Q: What does transition-state theory on r2SCAN+rVV10 give for one HF molecule in densified amorphous SiO2 (remark: not checked against measurements; the glass is a bond-switching model; may hold only below about 10^4 Pa; uncertain by an order of magnitude or more; a real film may be far more permeable; in some cells a lower path may be missing)?
A: The log10 of the permeation coefficient in mol/(m·s·Pa) (low-pressure limit, 25 °C, median of 5 cells) is -25.6.